* RuNiCo4 in C2/m, monoclinic: LDA (remark: doubtful: it includes the strain energy of another functional's geometry) ΔHf 0.46 eV atom⁻¹
* K2NbBr2I4 in I4/mmm, tetragonal: HSE06 (remark: doubtful: it includes the strain energy of another functional's geometry) ΔHf -1.19 eV atom⁻¹
* NbZn2 in I4/mmm, tetragonal: PET-OMat-S (machine-learned potential) ΔHf -0.09 eV atom⁻¹
* Ti3NbSi2 in Cmme, orthorhombic: PBEsol ΔHf -0.73 eV atom⁻¹
* Mg4PdAg2 in R-3m, rhombohedral: r2SCAN ΔHf -0.30 eV atom⁻¹
* Y3O in R-3c: PBEsol ΔHf -1.48 eV atom⁻¹
* Ag2Cu5 in C2/c, monoclinic: r2SCAN ΔHf 0.11 eV atom⁻¹
* NaRhBr6 in R-3, rhombohedral: PBEsol ΔHf -0.66 eV atom⁻¹
* Cd4Hg2SeSTe4 in C222, orthorhombic: GAM ΔHf -0.31 eV atom⁻¹
* VGa4 in Im-3m, cubic: PBEsol ΔHf -0.08 eV atom⁻¹
* CuIrSnSe4 in Imma: r2SCAN ΔHf -0.43 eV atom⁻¹
* ordered Ge0.8Si0.2C in R3m, rhombohedral: r2SCAN+rVV10 ΔHf 0.80 eV atom⁻¹
* Pt5Au in P-62m: LDA (remark: doubtful: it includes the strain energy of another functional's geometry) ΔHf 0.11 eV atom⁻¹
* Y5OSe4 in I4/m, tetragonal: HSE06 (remark: doubtful: it includes the strain energy of another functional's geometry) ΔHf -2.02 eV atom⁻¹
* MoNi5Si6 in P4mm, tetragonal: HSE06 ΔHf -0.43 eV atom⁻¹
* CrRh2Ge in I4/mmm, tetragonal: MS0 (remark: doubtful: it includes the strain energy of another functional's geometry) ΔHf -0.51 eV atom⁻¹